Computed values

AgAu7Zn8 [Pm-3m]
functional: MACE-MPA-0 (machine-learned potential)
energy of mixing from AgZn and AuZn in the Pm-3m structure: -2.325 meV/atom
Poisson's ratio (Hill average): 0.436